Computed values

[r2SCAN+rVV10] model native oxide of Mo: a-MoO3, 4.1 OH nm⁻², H2 adsorbed on a full inhibitor layer of acetic acid (bound by AcOH + OH* → C2H3O2* + H2O; 4.1 per nm²), 1.46 nm² surface unit cell (remark: this method missed its lab check on layers' densities and losses; one patch of a glass that a learned potential made; the reference surface relaxed to a lower form): molecular adsorption energy (negative if bound) = -0.07 eV
[r2SCAN+rVV10] Ru(0001), with a quarter layer of O in hcp hollows (2×2), HfCl4 adsorbed on a full inhibitor layer of aniline (bound by aniline → C6H6N* + ½ H2; 4.0 per nm²), less one molecule per cell,, 1.76 nm² cell (remark: not checked against measurements): molecular adsorption energy (negative if bound) = -2.20 eV
[optB88-vdW//r2SCAN+rVV10] TiN (100), bare, Mo(CO)6 adsorbed on a full inhibitor layer of bis(dimethylamino)dimethylsilane (bound by SiMe2(NMe2)2 → SiC4H12N* + C2H6N*; 1.1 per nm²), 1.78 nm² surface unit cell (remark: not checked against measurements): molecular adsorption energy (negative if bound) = -0.76 eV
[rev-vdW-DF2//r2SCAN+rVV10] bare W(110), tetrakis(dimethylamido)hafnium adsorbed on a full inhibitor layer of octylphosphonic acid (bound by OctPO3H2 → PC8H18O3* + ½ H2; 5.4 per nm²), 1.48 nm² cell (remark: not checked against measurements): molecular adsorption energy (negative if bound) = -0.54 eV
[rev-vdW-DF2//r2SCAN+rVV10] pristine Cu(110), bis(ethylcyclopentadienyl)ruthenium adsorbed, 1.08 nm² surface unit cell (remark: this method missed its lab check on desorption; crowded by its periodic images): molecular adsorption energy (negative if bound) = -0.94 eV
[HSE06-D3(BJ)//r2SCAN+rVV10] surface-hydroxylated (-111)-oriented monoclinic HfO2 carrying 2.3 terminally bound and 2.3 bridged OH per nm², bis(ethylcyclopentadienyl)ruthenium adsorbed on a full inhibitor layer of aniline (bound by aniline + OH* → C6H6N* + H2O; 4.6 per nm²), less one molecule per cell,, 1.31 nm² surface unit cell (remark: not checked against measurements): molecular adsorption energy (negative if bound) = -0.84 eV
[optB88-vdW//r2SCAN+rVV10] Si(100)-(2×1), with one H on each dimer atom, carrying the product of Si-H* + Ru(EtCp)(dmpd) → Si-Ru(EtCp)* + Hdmpd, H2 adsorbed, 1.18 nm² cell (remark: not checked against measurements; the reference surface relaxed to a lower form): molecular adsorption energy (negative if bound) = -0.30 eV
[HSE06-D3(BJ)//r2SCAN+rVV10] H/Si0.5Ge0.5(100)-(2×1) (two H per dimer, one on each atom), MoCl5 adsorbed, 1.22 nm² surface unit cell (remark: not checked against measurements; one random arrangement of the alloy): molecular adsorption energy (negative if bound) = -1.08 eV
[rev-vdW-DF2//r2SCAN+rVV10] disordered RuO2 adlayer on Ru(0001) with surface OH coverage of 3.8 per nm² (model of native RuOx on Ru), bis(ethylcyclopentadienyl)ruthenium adsorbed on a full inhibitor layer of butanethiol (bound by BuSH + OH* → C4H9S* + H2O; 3.8 per nm²), less one molecule per cell,, 1.57 nm² surface unit cell (remark: not checked against measurements; its electronic state is in doubt; one patch of a glass that a learned potential made; the reference layer relaxed to a lower form): molecular adsorption energy (negative if bound) = -0.82 eV
[optB88-vdW//r2SCAN+rVV10] hydroxylated m-ZrO2(-111) with 4.5 bridging OH/nm², tricarbonyl(cycloheptatriene)molybdenum adsorbed, 1.33 nm² surface unit cell (remark: not checked against measurements; a lower, reacted state exists; includes a rearrangement of the surface): molecular adsorption energy (negative if bound) = -1.11 eV
[HSE06-D3(BJ)//r2SCAN+rVV10] non-crystalline SiO2 with 4.1 surface OH groups per square nanometer, H2O adsorbed on a full inhibitor layer of trimethoxy(phenyl)silane (bound by SiPh(OMe)3 + H* → SiC8H11O2* + CH4O; 2.1 per nm²), 1.45 nm² surface unit cell (remark: r2SCAN+rVV10 missed its lab check on layers' densities and losses; one patch of a glass that a learned potential made; the slab has a lower form): molecular adsorption energy (negative if bound) = -0.64 eV
[rev-vdW-DF2//r2SCAN+rVV10] pristine Mo(110), MoF6 adsorbed on a full inhibitor layer of acetylacetone (enol) (bound by Hacac → C5H7O2* + ½ H2; 3.3 per nm²), 1.54 nm² surface unit cell (remark: not checked against measurements; the adsorbed precursor is ionized, so this holds only at about one per cell): molecular adsorption energy (negative if bound) = -1.38 eV
[r2SCAN+rVV10] a-Si2N2O with mixed termination (1.7 NH2 + 3.4 OH + 3.4 NH per nm²), bis(ethylcyclopentadienyl)ruthenium adsorbed on a full inhibitor layer of (dimethylamino)trimethylsilane (bound by SiMe3(NMe2) + H* → SiC3H9* + C2H7N; 2.5 per nm²), less one molecule per cell,, 1.18 nm² surface unit cell (remark: not checked against measurements; one patch of a glass that a learned potential made; the slab has a lower form): molecular adsorption energy (negative if bound) = -0.78 eV
[HSE06-D3(BJ)//r2SCAN+rVV10] non-crystalline Al2O3 with 7.2 surface OH groups per square nanometer, MoOF4 adsorbed on a full inhibitor layer of acetylacetone (enol) (bound by Hacac + OH* → C5H7O2* + H2O; 3.6 per nm²), 1.11 nm² surface unit cell (remark: not checked against measurements; one patch of a glass that a learned potential made; the slab has a lower form): molecular adsorption energy (negative if bound) = -0.62 eV
[HSE06-D3(BJ)//r2SCAN+rVV10] wurtzite CoO(0001) with 5.7 bridging OH per nm² (a model of cobalt's native oxide), tetrakis(dimethylamido)hafnium adsorbed on a full inhibitor layer of ethanol (bound by EtOH + OH* → C2H5O* + H2O; 5.7 per nm²), 1.40 nm² cell (remark: not checked against measurements): molecular adsorption energy (negative if bound) = -0.68 eV
[optB88-vdW//r2SCAN+rVV10] clean c-TaN(100), distorted, bis(dimethylamino)dimethylsilane adsorbed, 1.54 nm² surface unit cell (remark: not checked against measurements; a structure isn't fully relaxed; its electronic state is in doubt; the ideal slab's distortion is peculiar to this cell): molecular adsorption energy (negative if bound) = -2.23 eV